{"formula": "amorphous oxide with a metal composition of In:Ga:Zn = 2:1:1", "case": "O atom (of a hydroxyl; neighbours Ga at 1.95 Å (which has 4 O), Zn at 2.08 Å (4 O), Zn at 2.10 Å (5 O); H at 0.992 Å; 0.99 Å from the defect) at interstitial H (charge -1; as a hydroxyl; nearest metals Ga at 2.3 Å, Ga at 2.4 Å, Zn at 2.6 Å, Zn at 2.6 Å and Zn at 2.6 Å)", "xc": "r2SCAN", "remark": "not checked against measurements; a learned potential made the glass; it may ionize in a larger cell; metals trap two of the electrons, and in HSE06 such forms are almost never as stable as charge +1; without the cell's charged background, about 0.2 eV higher per unit of positive charge; with the core hole its sign may differ", "initial-state O 1s core-level binding energy shift relative to the O average in the defect-free film [eV]": 1.03, "change in the atom's initial-state O 1s binding energy on introducing the defect [eV]": 1.15}
{"formula": "a-Si3N4 with 4.3 NH2/nm² and 4.3 NH/nm²", "case": "reaction N-H* + Hf(NMe2)4 → N-Hf(NMe2)3* + HNMe2 (Hf(NMe2)4 = tetrakis(dimethylamido)hafnium) at a full inhibitor layer of trichloro(propyl)silane (bound by Si(nPr)Cl3 + H* → SiC3H7Cl2* + HCl; 2.6 per nm²), 1.16 nm² periodic slab, gas held at 10 Pa", "xc": "transition-state theory on optB88-vdW//r2SCAN+rVV10", "remark": "not checked against measurements; an unconfirmed saddle; its edge-sharing tetrahedra may be unusually reactive; one patch of a glass that a learned potential made; the separated products may be too high; the slab has a lower form; with estimated vibrations", "base-10 logarithm of the per-site net rate in s⁻¹ at 150 °C, assuming no competing reactions": -24.4, "base-10 logarithm of the per-site net rate in s⁻¹ at 250 °C, assuming no competing reactions": -21.0, "base-10 logarithm of the per-site net rate in s⁻¹ at 350 °C, assuming no competing reactions": -18.7}
{"formula": "adsorbed CHCHCHCHCHC on Si-terminated tetragonal MoSi2(112)", "xc": "rev-vdW-DF2", "total net Bader charge summed over the adsorbate atoms [e]": -2.30, "ΔΦ (after minus before adsorption) at one adsorbate per 1.24 nm² [eV]": -0.35, "harmonic ν_max of the adsorbate [cm⁻¹]": 3067}
{"formula": "SiH2 adsorbed on clean cubic TaN(100) (distorted)", "case": "associative (non-dissociative) adsorption at 0.65 nm⁻²", "xc": "rev-vdW-DF2", "remark": "the same calculation in r2SCAN+rVV10 missed its lab check; the thin slab distorts; the surface is metastable, as it has a lower form; a bond of the surface opens", "adsorption energy, defined as E(adsorbate/surface) − E(surface) − E(free adsorbate) [eV]": -3.76}
{"formula": "gas-phase reaction HN(CH3)2 + Si(O)(OSiH3)2 → Si(OH)(OSiH3)2(N(CH3)2)", "case": "second reactant: a molecular model of a silanone, which is an Si=O; surface modeled: silica", "xc": "r2SCAN-D4//ωB97X-D3(BJ)", "remark": "not checked against measurements", "ΔH_rxn at 298 K [kJ mol⁻¹]": -254.8}
{"formula": "La3TiSb5", "sg": "P6_3/mcm", "case": "DFT-r2SCAN optimised crystal structure", "xc": "LAK + Boltzmann transport with a constant relaxation time", "remark": "the same calculation in r2SCAN missed its lab check on Hall coefficients for a constant mean free path; without dispersion, so weakly bound layers or chains may lie too far apart; the mean Hall coefficient's sign depends on the scattering that is assumed; so anisotropic that a polycrystal's value can lie far from the mean", "low-field Hall coefficient R_0 for H ∥ a at T = 295 K [×10⁻¹⁰ m³/C]": 9.53, "ordinary weak-field Hall coefficient at 295 K with the field along the c axis (negative for electron-like carriers) [×10⁻¹⁰ m³/C]": -1.69, "direction-averaged ordinary low-field Hall coefficient R_H at 295 K (negative for electrons) [×10⁻¹⁰ m³/C]": 5.79}
{"formula": "a-InGaZnO4", "case": "hydroxyl's O at interstitial H (charge -1; with two electrons trapped on metals)", "xc": "r2SCAN", "remark": "such values missed their lab check; a learned potential made the glass; some sites may ionize in a larger cell; some sites aren't minima in HSE06; most sites include a lasting rearrangement of the glass; most sites are probably less stable than at charge +1", "¹⁷O C_Q magnitude (mean of the 7 sites with 1 Ga and 1 Zn neighbors) [MHz]": 5.48, "¹⁷O C_Q magnitude (mean of the 3 sites with 1 Ga and 2 Zn neighbors) [MHz]": 5.59, "¹⁷O C_Q magnitude (mean of the 5 sites with 2 In and 1 Zn neighbors) [MHz]": 5.28, "¹⁷O C_Q magnitude (mean of the 11 sites with 1 In and 1 Ga neighbors) [MHz]": 6.09, "size of the quadrupole coupling C_Q of ¹⁷O (mean over the 5 sites where it's bonded to 1 In, 1 Ga and 1 Zn) [MHz]": 5.46, "¹⁷O C_Q magnitude (mean of the 3 sites with 1 In and 1 Zn neighbors) [MHz]": 6.37}
{"formula": "gaseous Ta(NEt)(OMe)3", "xc": "PBE0-D3(BJ)", "molecular dipole moment [D]": 1.09, "ε_HOMO [eV]": -6.84, "calculated HOMO-LUMO energy gap [eV]": 6.53, "zero-point vibrational correction [kJ mol⁻¹]": 514.8, "S°_298 [J/(mol K)]": 539, "harmonic wavenumber of the strongest infrared band [cm⁻¹]": 1168}
{"formula": "amorphous SiO2 film surface with an areal OH density of 4.1/nm²", "case": "reaction O-[C4H12NSi]* + Ru(EtCp)2 → O-Ru(EtCp)* + [C4H12NSi]EtCp (Ru(EtCp)2 = bis(ethylcyclopentadienyl)ruthenium) at a full inhibitor layer of bis(dimethylamino)dimethylsilane (bound by SiMe2(NMe2)2 + H* → SiC4H12N* + C2H7N; 2.1 per nm²), less one molecule per cell,, surface cell area 1.45 nm²", "xc": "rev-vdW-DF2//r2SCAN+rVV10", "remark": "not checked against measurements; one patch of a glass that a learned potential made; the reference layer relaxed to a lower form; the slab has a lower form", "reaction energy to the adsorbed products, relative to the separated reactants [eV]": 2.35, "reaction energy including product desorption, relative to the separated reactants [eV]": 3.45}
{"formula": "amorphous Al2O3 film surface with an areal OH density of 7.2/nm²", "case": "1-hexyne adsorbed, 1.11 nm² periodic slab, gas held at 10 Pa", "xc": "transition-state theory on optB88-vdW//r2SCAN+rVV10", "remark": "not checked against measurements; includes a surface proton's move; one patch of a glass that a learned potential made; the slab has a lower form", "log10(θ) at adsorption-desorption equilibrium for the intact molecule, 250 °C, reactions ignored": -4.4}
{"formula": "amorphous oxide with a metal composition of In:Ga:Zn = 2:1:2", "case": "Zn atom (with a share of the trapped electrons; neighbours O at 1.94, 2.00 and 2.04 Å; nearest metal Zn at 2.46 Å; 4.22 Å from the defect) at interstitial H (charge -1; as a hydroxyl; nearest metals Ga at 2.4 Å, Zn at 2.4 Å, Zn at 2.6 Å, Zn at 2.7 Å and Zn at 2.9 Å)", "xc": "HSE06 on r2SCAN geometries", "remark": "such values missed their lab check; a learned potential made the glass; metals trap two of the electrons, and in HSE06 such forms are almost never as stable as charge +1; includes a lasting rearrangement of the glass", "nuclear quadrupole coupling constant C_Q of ⁶⁷Zn [MHz]": -15.3, "quadrupolar asymmetry": 0.72}
{"formula": "reaction Ru(C6H6)(chd)* → Ru(cyclo[CH2CHCHCHCHCH])(C6H6)* + H* on Ru(0001) precovered with 7.5 O per nm²", "case": "1.59 nm² cell, chd: 1,3-cyclohexadiene", "xc": "RPBE//rev-vdW-DF2", "remark": "the reactant is unbound in this method, so this means little", "activation energy from the adsorbed reactant [eV]": 0.99}
{"formula": "anatase (TiO2)", "case": "diffusion of interstitial Cu, path: the lowest for long-range travel, charge +2", "xc": "r2SCAN", "remark": "not checked against measurements", "activation barrier for hopping [eV]": 0.92, "volume of migration, defined as +∂E_m/∂p [Å3]": 1.3}
{"formula": "layered hexagonal ZnO co-doped with 16.7 cat% Na and 16.7 cat% Al, held flat", "case": "zero external stress, random alloy modelled by one Zn32Na8Al8O48 SQS", "xc": "PBEsol", "remark": "not checked against measurements", "a-axis length [angstrom]": 3.464, "c-axis lattice constant [angstrom]": 4.353}
{"formula": "interstitial F atom at the TiN(111)/Al3Sc(111) coincidence interface with Ti termination on the TiN side", "case": "interfacial solute density of one atom per 0.87 nm², 1:4 surface cells in coincidence at 0°, TiN side strained by -3.4% and -3.4%", "xc": "PBEsol", "remark": "the same calculation in r2SCAN missed its lab check; an idealized interface, with no sites tried inside the TiN; the conductor would break within itself first", "solute-induced change in the work of separation per solute atom in the Rice-Wang model, solute on the Al3Sc side after fracture (negative = embrittling) [eV]": -1.92}
{"formula": "CHF3/Si(100)-p(2×2), clean surface with buckled dimers", "case": "associative (non-dissociative) adsorption at 0.85 nm⁻²", "xc": "RPBE-D3//r2SCAN+rVV10", "remark": "the same calculation in r2SCAN+rVV10 missed its lab check", "adsorption energy, defined as E(adsorbate/surface) − E(surface) − E(free adsorbate) [eV]": -0.16}